{"formula": "W3MoS8", "sg": "Pmm2", "case": "+1.6% biaxial strain in the (010) plane, other dimensions held", "xc": "PBE+D3(BJ)", "directionally averaged hole effective mass (harmonic mean) [m_e]": 0.618, "energy relative to the unstrained structure [meV per atom]": 8.081, "⟨σ∥⟩ (tension positive) [GPa]": 4.506}
{"formula": "Sn₂OF₂", "sg": "C2/m", "xc": "LDA", "directionally averaged hole effective mass (harmonic mean) [m_e]": 0.639}
{"formula": "thortveitite-type Mg₂As₂O₇", "case": "ε_[100] = -1%, uniaxial", "xc": "r²SCAN", "directionally averaged hole effective mass (harmonic mean) [m_e]": 1.430, "energy relative to the unstrained structure [meV per atom]": 0.527, "uniaxial stress σ (positive in tension) [GPa]": -1.202}
{"formula": "Na₃V₆N₁₁ (sodium vanadium nitride)", "sg": "P4bm", "case": "at 5 GPa", "xc": "r²SCAN+rVV10", "directionally averaged hole effective mass (harmonic mean) [m_e]": 1.473}
{"formula": "Re₂Se₃S", "case": "freestanding sheet, isotropic in-plane strain of -0.75%", "xc": "PBE", "directionally averaged hole effective mass (harmonic mean) [m_e]": 1.198}
{"formula": "BeZnSnGeP₄", "sg": "I4̄", "case": "+0.75% shear, axes [001] and [110]", "xc": "PBEsol", "directionally averaged hole effective mass (harmonic mean) [m_e]": 0.219, "energy relative to the unstrained structure [meV per atom]": 0.218, "shearing stress (τ) [GPa]": 0.480}
{"formula": "Sn₂SSe", "sg": "Pmn2₁", "xc": "r²SCAN", "directionally averaged hole effective mass (harmonic mean) [m_e]": 0.247}
{"formula": "CuInBr4", "sg": "C2/m", "xc": "SCAN", "remark": "doubtful", "directionally averaged hole effective mass (harmonic mean) [m_e]": 2.182}
{"formula": "Pb₂HfTiO₆ (lead hafnium titanium oxide)", "sg": "P4mm", "case": "+0.8% biaxial strain parallel to (001)", "xc": "PBE", "directionally averaged hole effective mass (harmonic mean) [m_e]": 0.565, "energy relative to the unstrained structure [meV per atom]": 0.798, "⟨σ∥⟩ (tension positive) [GPa]": 1.217}
{"formula": "Sr₂CaO₃ (strontium calcium oxide)", "sg": "P3̄m1", "xc": "PBE", "directionally averaged hole effective mass (harmonic mean) [m_e]": 0.846, "Voigt–Reuss–Hill shear modulus [GPa]": 59.11, "E_VRH [GPa]": 145.5, "elastic constant C11 [GPa]": 166.3, "elastic constant C12 [GPa]": 52.19}
{"formula": "MgMnSeTe", "sg": "Pmm2", "xc": "r²SCAN", "directionally averaged hole effective mass (harmonic mean) [m_e]": 0.884, "maximum local spin moment [Bohr magnetons]": 4.352}
{"formula": "t-LaVO₄", "case": "under biaxial strain of +3% in the (100) plane, other dimensions fixed", "xc": "LDA", "remark": "doubtful", "directionally averaged hole effective mass (harmonic mean) [m_e]": 1.488}
{"formula": "Zn₅SSe₂Te₂", "sg": "R3m", "xc": "PBE+D3(BJ)", "directionally averaged hole effective mass (harmonic mean) [m_e]": 0.187}
{"formula": "SnCdO₂ (tin cadmium oxide)", "sg": "Cm", "case": "lattice parameters set to SnGeO₂ values", "xc": "LDA", "directionally averaged hole effective mass (harmonic mean) [m_e]": 0.871}
{"formula": "Ruddlesden–Popper Na₂La₂Ti₃O₁₀", "case": "under biaxial strain of +4.5% in the (001) plane, other dimensions fixed", "xc": "PBEsol", "remark": "doubtful", "directionally averaged hole effective mass (harmonic mean) [m_e]": 2.069}
{"formula": "Na3SbS3", "sg": "R3c", "xc": "PBEsol", "directionally averaged hole effective mass (harmonic mean) [m_e]": 1.189}
{"formula": "La₂YScO₆ (lanthanum yttrium scandium oxide)", "sg": "Amm2", "xc": "PBEsol", "remark": "doubtful", "directionally averaged hole effective mass (harmonic mean) [m_e]": 1.224}
{"formula": "La₃Ti₂N₃O₄", "sg": "I4̄m2", "case": "under biaxial strain of -4.5% in the (001) plane, other dimensions fixed", "xc": "PBEsol", "directionally averaged hole effective mass (harmonic mean) [m_e]": 0.604, "energy relative to the unstrained structure [meV per atom]": 82.52, "⟨σ∥⟩ (tension positive) [GPa]": -24.76}
{"formula": "LuAl3O6", "sg": "R3", "case": "on the lattice of GaAl3O6", "xc": "r²SCAN", "directionally averaged hole effective mass (harmonic mean) [m_e]": 1.905}
{"formula": "KO₃Br", "sg": "R3m", "xc": "PBEsol", "directionally averaged hole effective mass (harmonic mean) [m_e]": 1.353}
{"formula": "cubic LaAlO3", "sg": "Pm-3m", "case": "-3% uniaxial strain along [110]", "xc": "PBE", "remark": "doubtful", "directionally averaged hole effective mass (harmonic mean) [m_e]": 0.924}
{"formula": "Ba₂AlTaO₆ (barium aluminum tantalum oxide)", "sg": "P4/mmm", "xc": "r²SCAN", "remark": "doubtful", "directionally averaged hole effective mass (harmonic mean) [m_e]": 1.458}
{"formula": "CaZrO2I2", "sg": "P4mm", "case": "at 0.5 GPa", "xc": "PBE+D3(BJ)", "remark": "doubtful", "directionally averaged hole effective mass (harmonic mean) [m_e]": 0.693}
{"formula": "Pb₂ZrSnSe₆ (lead zirconium tin selenide)", "sg": "Cm", "case": "+2.25% shear, axes [100] and [010]", "xc": "LAK", "directionally averaged hole effective mass (harmonic mean) [m_e]": 1.132}
{"formula": "AlB₆N₇", "sg": "Fmm2", "case": "at 4 GPa", "xc": "r²SCAN+D3(BJ)", "directionally averaged hole effective mass (harmonic mean) [m_e]": 1.092}
{"formula": "LiSb2NbO6", "sg": "P4mm", "xc": "PBE+D3(BJ)", "directionally averaged hole effective mass (harmonic mean) [m_e]": 1.044}
{"formula": "Ga₅InP₆ (gallium indium phosphide)", "sg": "P3m1", "xc": "PBEsol", "directionally averaged hole effective mass (harmonic mean) [m_e]": 0.276}
{"formula": "In₆Se₅S", "case": "freestanding sheet, isotropic in-plane strain of +2%", "xc": "r²SCAN", "remark": "doubtful", "directionally averaged hole effective mass (harmonic mean) [m_e]": 7.053}
{"formula": "Cd₂V₂O₇ (cadmium vanadium oxide)", "sg": "C2/m", "case": "-3.6% biaxial strain parallel to (001)", "xc": "PBEsol", "remark": "doubtful", "directionally averaged hole effective mass (harmonic mean) [m_e]": 1.486}
{"formula": "Ba₃HfTi₂O₉ (barium hafnium titanium oxide)", "sg": "Pmm2", "case": "ε_[010] = -0.8%, uniaxial", "xc": "PBEsol", "remark": "doubtful", "directionally averaged hole effective mass (harmonic mean) [m_e]": 1.221}
{"formula": "PbBr₂ (lead bromide)", "sg": "P4₂/mnm", "case": "-0.5% biaxial strain parallel to (001)", "xc": "PBEsol", "directionally averaged hole effective mass (harmonic mean) [m_e]": 1.062, "energy relative to the unstrained structure [meV per atom]": 0.243, "⟨σ∥⟩ (tension positive) [GPa]": -0.152}
{"formula": "Sn₃SiO₈", "sg": "C2/m", "case": "-1% biaxial strain parallel to (001)", "xc": "r²SCAN", "directionally averaged hole effective mass (harmonic mean) [m_e]": 1.542, "energy relative to the unstrained structure [meV per atom]": 2.422, "⟨σ∥⟩ (tension positive) [GPa]": -3.423}